- trigonal MoAs2Te2 (#156): r²SCAN+D4 net magnetic moment μ 0.00 μ_B/atom